Ga3Al3TeSe2S3 (P31m), +2% biaxial strain in the (0001) plane, other dimensions held / PET-OMat-S+D3(BJ) (machine-learned potential) / energy difference ΔE with respect to the unstrained lattice 7.228 meV per atom / avg. in-plane stress (+ = tension) 2.285 GPa
rhombohedral KNbO3, +2.4% (11-20) biaxial strain / PET-OMat-S+D3(BJ) (machine-learned potential) / energy difference ΔE with respect to the unstrained lattice 9.785 meV per atom / avg. in-plane stress (+ = tension) 4.623 GPa